Computed values

Task: estimate the ωB97M-V//r²SCAN+rVV10 result for the reaction SiHCl3(g) → SiHCl2* + Cl* (dissociative adsorption; SiHCl2 goes to the Ge atom and Cl to the Si atom) at the two atoms of one dimer (bare Si and bare Ge) on otherwise H-terminated Si(001)-(2×1) (slab model with a 2.36 nm² lateral cell) (remark: not checked against measurements).
Answer: adsorption energy before reaction (negative if bound) -0.52 eV and reaction energy (from the separated reactants to the product) -2.35 eV

Q: What does rev-vdW-DF2//r²SCAN+rVV10 give for the etch step F2(g) → F (on a further Si) + F (on its neighbour Si and a further Si), with the surface's Si-Si parted (the first reaction of F2 near the Ge-Si back bond of (*Si)2GeF2; once the site has reacted with 1 F2; Ge in place of the reacting Si atom) on Si(100)-(2×1) slab fully F-capped at the dimers, one F per dimer atom (periodic surface cell, 1.18 nm² in area) (remark: not checked against measurements)?
A: The adsorption energy before reaction (negative if bound) is -0.10 eV and the reaction energy (from the separated reactants to the product) is -5.38 eV.

Task: estimate the HSE06-D3(BJ)//r²SCAN+rVV10 result for the reaction O-HfCl3* + H2Se → O-HfCl2(SeH)* + HCl (co-reactant's ligand exchange; following O-H* + HfCl4 → O-HfCl3* + HCl; the grafted Hf is bonded to one O and one OH of the surface) on hydroxylated α-cristobalite SiO2(101) with 4.9 single silanols per nm² (slab model with a 1.63 nm² lateral cell) (remark: not checked against measurements).
Answer: adsorption energy before reaction (negative if bound) -0.51 eV, reaction energy (from the separated reactants to the separated products) 0.54 eV, reaction energy (from the separated reactants to the separated products, at the best site found) 0.45 eV, reaction energy (from the separated reactants to the adsorbed products, before desorption) 0.18 eV and desorption energy of the gaseous product 0.36 eV

Q: What does RPBE//r²SCAN+rVV10 give for the reaction NH3(g) + CH3* → NH2* + CH4(g) (exchange with a surface group; the molecule's H atom bonds to the surface group's C atom, and the rest of the molecule stays on the surface) at a surface In atom next to Ga on H/GaN(0001), with the reaction site excluded from the H coverage (fractional H surface coverage 0.75, Ga-H at a neighbouring site, slab supercell with 1.05 nm² surface area per side) (remark: not checked against measurements)?
A: The adsorption energy before reaction (negative if bound) is -1.08 eV, the reaction energy (from the separated reactants to the separated products) is -0.65 eV, the reaction energy (from the separated reactants to the adsorbed products, before desorption) is -0.45 eV and the desorption energy of the gaseous product is -0.20 eV.

Q: What does rev-vdW-DF2//r²SCAN+rVV10 give for the reaction Ge-H* + HfCl4 → Ge-Cl* + HfHCl3 (ligand's swap with surface hydrogen) on germanium (100)-(2×1) surface, dimer dangling bonds each saturated by one H (slab model with a 1.28 nm² lateral cell) (remark: not checked against measurements)?
A: The adsorption energy before reaction (negative if bound) is -0.46 eV, the reaction energy (from the separated reactants to the separated products) is 1.23 eV, the reaction energy (from the separated reactants to the adsorbed products, before desorption) is 0.55 eV and the desorption energy of the gaseous product is 0.68 eV.

Q: What does ωB97M-V//r²SCAN+rVV10 give for the reaction Si-H* + HfCl4 → Si-HfCl3* + HCl (ligand exchange on a hydrogen-ended surface) on 4H-SiC(0001), with one H on each top Si atom (slab model with a 0.98 nm² lateral cell) (remark: not checked against measurements; on the hexagonally stacked one of this polytype's two terraces)?
A: The adsorption energy before reaction (negative if bound) is -0.40 eV, the reaction energy (from the separated reactants to the separated products) is 2.09 eV, the reaction energy (from the separated reactants to the adsorbed products, before desorption) is 1.88 eV and the desorption energy of the gaseous product is 0.21 eV.